DFT results

| Crystal | Space group | Method | Result |
|---|---|---|---|
| K3Pu2O7 | Cmc21, No. 36 | r²SCAN+U | depth of the opposite-spin VBM below the overall VBM 0.08 eV; onset of opposite-spin states above the bottom of the conduction band 0.40 eV |
| Ni6AsP | Amm2 | DFT (r2SCAN) | electric field gradient V_zz at As -9.53 ×10²¹ V/m²; As-site field-gradient asymmetry parameter 0.53; As NQCC (absolute value) 71.7 MHz; highest-frequency As NQR line 37.5 MHz; electric field gradient V_zz at P -2.47 ×10²¹ V/m²; P-site field-gradient asymmetry parameter 0.90 |
| RaMnP2O7 | P-1, No. 2 | r²SCAN+U | formation energy from the elements -2.78 eV/atom |
| Y2Pt3GaSn4 | P-4m2, No. 115 | DFT (r2SCAN) | average interband ε₂ between 800 and 2500 nm 26 |
| Y5CoSe4 | I4/m, No. 87 | DFT (r2SCAN) | DOS(E_F) 0.13 per eV per atom |
| Lu6SeO12 | R-3, No. 148 | DFT (r2SCAN) | ab-plane effective electron mass 0.86 m_0; conduction-band effective mass along c 1.1 m_0 |
| Hf2Pd3Pt | P4mm, No. 99 | DFT (r2SCAN) | ε_2^inter(3 eV) 12; ε_2^inter(5 eV) 14 |
| BaPt2Ge | Pmmn, No. 59 | DFT (r2SCAN) | volume 23.8 A^3/atom |